First-principles data

At the PBE level, FeSi-type OsSi (space group P2_13, no. 198) shows a density of 13.20 g/cm³, an energy above competing phases of 15 meV/atom and a cohesive energy of 6.83 eV/atom. In experiments on OsSi (P213), the density is 13.71 g/cm³ (FeSi type).
According to HSE06, ILi (space group F-43m, no. 216) has a net magnetic moment of 0.00 μB/atom.
At the r2SCAN level, KCrF4 (space group P-62m) shows a formation energy of -3.12 eV/atom.
According to r2SCAN, ClLi3S4Ta2 (space group R-3m, no. 166) has a shear modulus of 56.9 GPa and a Young's modulus of 138 GPa.